First-principles data

formula; space group; functional; n-type Fermi-level limit below the G₀W₀ conduction band edge [eV]
Bi2O3; P-421c; r²SCAN for the defects, against the other code's G0W0 band edges; -0.04
Ca2Y2HfSi3O13; P-1; r²SCAN+rVV10 for the defects, against the other code's G0W0 band edges; 3.00